Simulation summary

* O2PdZn in Pmna, orthorhombic, +2% (010) biaxial strain: GGA-PBE hole conductivity effective mass (directional harmonic mean) 1.222 mₑ, strain energy Es 5.122 meV per atom, average in-plane stress (tensile positive) 3.253 GPa
* ScYGaN3 in P3m1: GGA-PBEsol B0 195 GPa
* LiS6SbTi2 in R3, rhombohedral, -0.75% strain applied along the [0001] axis: GGA-PBEsol calculated E_gap 0.48 eV
* AsGa3Sb2 in Imm2, orthorhombic: PBE+D3 (remark: doubtful: it includes the strain energy of another functional's geometry) ΔHf -0.21 eV/atom